First-principles data

compound & space group & system & functional & remark & E$_{form}$ [eV per atom] & experiment \\
\hline
SrMg$_{4}$ & I4/m, tetragonal & - & OFR2 & doubtful: it includes the strain energy of another functional's geometry & 0.0 & - \\
Y$_{7}$In$_{2}$Se$_{3}$ & C2/m, monoclinic & - & BLYP & doubtful: it includes the strain energy of another functional's geometry & -1.0 & - \\
β-V$_{2}$O$_{5}$ & P2$_{1}$/m, monoclinic & - & r2SCAN+D3(BJ) & - & -2.5 & V2O5 (Pmmn): formation enthalpy -1600 kJ/mol (298 K) \\
CaPt$_{3}$PdB & P6/mmm, hexagonal & - & DFT-HSE06 & - & -0.8 & - \\
Ba$_{2}$CuSi$_{2}$O$_{7}$ & P$\bar{4}$2$_{1}$m, tetragonal & - & r2SCAN-L & doubtful: it includes the strain energy of another functional's geometry & -2.7 & - \\
YAgOSe & R$\bar{3}$m, rhombohedral & - & DFT-r2SCAN & - & -2.1 & - \\
Ge$_{2}$S$_{3}$Se & - & free-standing 2D crystal & DFT-PBEsol & - & -0.2 & - \\
HfSc$_{2}$Pt$_{2}$Ag$_{3}$ & Amm2, orthorhombic & - & rev-vdW-DF2 & doubtful: it includes the strain energy of another functional's geometry & -0.7 & - \\
Sr$_{5}$SSe$_{4}$ & I4/mmm, tetragonal & - & PET-OMat-S (machine-learned potential) & - & -2.1 & - \\
MgAgP & F$\bar{4}$3m, cubic & - & PET-OMat-S (machine-learned potential) & - & -0.3 & - \\
Pd$_{4}$S & P$\bar{4}$2$_{1}$c, tetragonal & - & TM & - & -0.2 & formation enthalpy -16.5 kcal/mol (298 K) \\
ScHfRhCo & F$\bar{4}$3m, cubic & - & optB86b-vdW & doubtful: it includes the strain energy of another functional's geometry & -0.7 & - \\
GdCoC$_{2}$ & Cc, monoclinic & - & DFT-PBEsol & - & -0.4 & - \\
Nb2FeNiSn2 & I-42d & - & DFT-HSE06 & - & -0.1 & - \\
PdPtPTe$_{3}$ & C2/m, monoclinic & - & MACE-MPA-0 (machine-learned potential) & - & -0.3 & - \\
Sc2RuGeSi & C2/m & - & DFT-HSE06 & doubtful: it includes the strain energy of another functional's geometry & -1.0 & - \\
AlGeP & P3m1, trigonal & - & PBEsol+SOC & doubtful: it includes the strain energy of another functional's geometry & -0.3 & - \\
Ni$_{5}$S$_{8}$ & C2/m, monoclinic & - & DFT-r2SCAN & - & -0.4 & - \\
Ti$_{4}$NbCN$_{4}$ & I4/mmm, tetragonal & - & DFT-r2SCAN & - & -1.7 & - \\
Sc$_{6}$HfZrO$_{2}$ & Cm, monoclinic & - & MACE-MPA-0 (machine-learned potential) & - & -1.2 & - \\
MoAl4 & Cm & - & mBEEF & doubtful: it includes the strain energy of another functional's geometry & -0.3 & - \\
Y2HfO5 & Cmcm & - & vdW-DF-C09 & doubtful: it includes the strain energy of another functional's geometry & -3.8 & - \\
AgIn12Bi6 & R-3 & - & DFT-PBEsol & - & 0.1 & - \\
Cs$_{2}$K$_{4}$IBr$_{5}$ & Cmmm, orthorhombic & - & r2SCAN+D4 & - & -2.0 & - \\